With DFT (r2SCAN), we obtain for MgHfRhPd (space group F-43m) an imaginary part of the interband dielectric function at 3 eV of 11 and an imaginary part of the interband dielectric function at 5 eV of 11.
With r²SCAN+rVV10, we obtain for Cs3HF2 (space group P-3m1) a valence-band hole effective mass within the ab plane of 11 m_e.
With DFT (r2SCAN), we obtain for CdGa$_{2}$Cl$_{8}$ (cadmium gallium chloride) (space group C2/m) a non-SOC r2SCAN band gap of 4.32 eV.
With DFT (r2SCAN), we obtain for Rb$_{2}$Rh(NO$_{3}$)$_{5}$·H$_{2}$O (space group P$\bar{1}$) a mean Bader charge on rubidium atoms of 0.93 e, a mean Bader charge on rhodium atoms of 1.49 e, a mean Bader charge on nitrogen atoms of 0.90 e, a mean Bader charge on hydrogen atoms of 0.65 e and a mean Bader charge on oxygen atoms of -0.57 e.
Calculations on Cs$_{2}$RbAg$_{3}$Bi$_{2}$ intermetallic (space group R$\bar{3}$m) with r²SCAN+rVV10 yield an E$_{f}$ of -0.30 eV/atom.
With DFT (r2SCAN), we obtain for La$_{2}$FeGa$_{6}$ intermetallic (space group Fm$\bar{3}$m) a d$_{NN}$(Fe–Ga) of 2.54 angstrom and a d$_{NN}$(La–Ga) of 3.19 angstrom.
With r²SCAN with spin–orbit coupling, we obtain for Mg$_{2}$OS (space group Pmmn) a magnitude of the valence-band spin splitting of 0.00 meV, a spin-splitting parameter α of the valence band of 0.00 eV Å, a conduction-electron spin splitting of 0.00 meV and a conduction-band spin-splitting coefficient α of 0.00 eV Å.
Calculations on C$_{2}$H$_{2}$O$_{4}$·2H$_{2}$O (space group P2$_{1}$/c) with r²SCAN+rVV10 yield an electron effective mass m* of 4.00 m_e.